DFT results

crystal & symmetry & theory & remark & result \\
\hline
Ca3Ce2HfN6 & C2/m & r2SCAN & - & mean electron mass 8.40 electron masses \\
LaSi5 & C2/m & r2SCAN & metallic, and in good metals electrons carry most of the heat & bulk over shear modulus 1.69; longitudinal sound speed 5.42 km/s; transverse sound speed 3.12 km/s; mean sound speed 3.46 km/s; Debye temperature 374 K; minimum lattice thermal conductivity 0.85 W/(m K) \\
Zr2TaMo & P4mm & r2SCAN & - & volume 19.8 Å³ per atom \\
Fr2CuF6 & I4/mmm & HSE06 & - & computed least direct gap 2.03 eV; computed band gap with spin-orbit coupling 2.04 eV \\
Hf3VTe8 & R-3m & r²SCAN+rVV10 & - & volume 30.5 Å³ per atom \\
MnAs2Te4 & C2/m & r²SCAN+rVV10 & - & mean electron mass 0.31 electron masses \\
Na2TcBr6 & P21/c & r²SCAN+rVV10 & - & mean Bader charge (Na) 0.89 e; mean Bader charge (Tc) 1.43 e; mean Bader charge (Br) -0.53 e \\
CeB6 & Pm-3m & r2SCAN & - & nearest neighbours (B–B) 1.65 Å; nearest neighbours (Ce–B) 3.03 Å \\